First-principles data

loss of one H atom from adsorbed CH3CH(CH3)OH to the Ru(0001) surface, leaving CH3C(CH3)OH* and H*, at a CO precoverage of 9.8 per nm², periodic surface cell of 1.02 square nanometres
functional: r2SCAN+rVV10//rev-vdW-DF2
remark: the same calculation in rev-vdW-DF2 missed its lab check on clean surfaces' barriers; the barrier may be too high, as the path starts above the reactants' lowest state; the barrier may be too low, as DFT didn't follow the whole path; any barrier to entering the layer is left out
E_TS relative to the gas-phase reactant: -0.12 eV

loss of one H atom from adsorbed Mo(CH2CHCHCH2)3 to the Mo(110) surface, leaving Mo(CH2CHCHCH2)2(CH2CHCHCH)* and H*, at a CH2CHCHCH2 precoverage of 1.7 per nm², periodic surface cell of 1.75 square nanometres
functional: RPBE//rev-vdW-DF2
remark: any barrier to entering the layer is left out
E_TS relative to the gas-phase reactant: 0.14 eV

the reaction Rh(EtCp)(cod)* → Rh(cod)* + (EtCp)* on Rh(111) precovered with 7.6 O per nm², 1.57 nm² cell, cod: 1,5-cyclooctadiene
functional: optB88-vdW//rev-vdW-DF2
remark: the same calculation in rev-vdW-DF2 missed its lab check on clean surfaces' barriers; the layer has a lower arrangement that the search missed; the layer rearranges into a higher form than its reference, and a lower one may exist; the search may have missed a lower arrangement of the layer; any barrier to entering the layer is left out; the saddle is mainly another motion than the bond's breaking
E_TS relative to the gas-phase reactant: -0.24 eV